Ti2MnN (space group P63/mmc, hexagonal) was studied in DFT-r2SCAN, where its net magnetic moment equals 0.00 μB per atom. V6Mo13N20 (space group P-3, trigonal) was studied in DFT-r2SCAN, where its net magnetic moment equals 0.00 μB per atom. Within DFT-r2SCAN, Co2Ru5 (space group P-6, hexagonal) is found to have a net magnetic moment of 0.00 μB per atom. Te2SO3 (space group P-6m2) was studied in r²SCAN+rVV10 (remark: the magnetic order is undecided), where its net magnetic moment equals 0.05 μB per atom. Within r²SCAN+rVV10, TiAuP (space group I4/mmm, tetragonal) is found to have a net magnetic moment of 0.00 μB per atom. Fe3Ge2Te6 (space group P-31c, trigonal) was studied in DFT-r2SCAN, where its net magnetic moment equals 0.36 μB per atom. Within DFT-r2SCAN, SrTa2P2 (space group I4/mmm, tetragonal) is found to have a net magnetic moment of 0.00 μB per atom. Li2GeIrO6 (space group Pnn2) was studied in DFT-HSE06, where its net magnetic moment equals 0.00 μB per atom. Within DFT-r2SCAN, CaMgCu2As2 (space group P21/m, monoclinic) is found to have a net magnetic moment of 0.00 μB per atom. Within DFT-r2SCAN, Cd3IrO6 (space group P-31c) (remark: the magnetic order is undecided) is found to have a net magnetic moment of 0.00 μB per atom. ferric titanate (space group Cmc21, orthorhombic) was studied in r²SCAN+U, where its net magnetic moment equals 0.00 μB per atom. BiCd2Cl7 (space group P21, monoclinic) was studied in HSE06+D3, where its net magnetic moment equals 0.00 μB per atom. Ni4SbAs3 (space group P-3m1, trigonal) was studied in DFT-PBEsol, where its net magnetic moment equals 0.00 μB per atom. Within DFT-r2SCAN, O-phase Ti2NbAl is found to have a net magnetic moment of 0.00 μB per atom. Cs4SnTe4 (space group I-42m, tetragonal) was studied in r²SCAN+rVV10, where its net magnetic moment equals 0.00 μB per atom. Zn2AlPN4 (space group Pc, monoclinic) was studied in r²SCAN+rVV10, where its net magnetic moment equals 0.00 μB per atom. Bi2SnTe5 (space group P4/mmm) was studied in r²SCAN+rVV10, where its net magnetic moment equals 0.00 μB per atom. Within DFT-r2SCAN, Ni3BeSi4 (space group R-3m, rhombohedral) is found to have a net magnetic moment of 0.00 μB per atom. MgNb4FeGa18 (space group Cmmm, orthorhombic) was studied in DFT-r2SCAN, where its net magnetic moment equals 0.13 μB per atom. WRu3B (space group Pm-3m, cubic) was studied in DFT-r2SCAN, where its net magnetic moment equals 0.00 μB per atom. Within DFT-r2SCAN, Ag2Zn2O5 (space group P2/c, monoclinic) is found to have a net magnetic moment of 0.00 μB per atom. Within r²SCAN+U, AlTiReO6 (space group Cmmm, orthorhombic) is found to have a net magnetic moment of 0.00 μB per atom. MnRu2Ga2Ge (space group P4mm) was studied in DFT-r2SCAN, where its net magnetic moment equals 0.00 μB per atom. AlIrO3 (space group R3c, rhombohedral) was studied in DFT-r2SCAN, where its net magnetic moment equals 0.00 μB per atom.